formula; space group; method; remark; mixing energy relative to SrGeH6 and SrSiH6 in the R-3m structure [meV atom⁻¹]
Sr2SiGeH12; No. 166; RPA@r2SCAN; doubtful: the cell and its end members may not have kept one structure; -1.067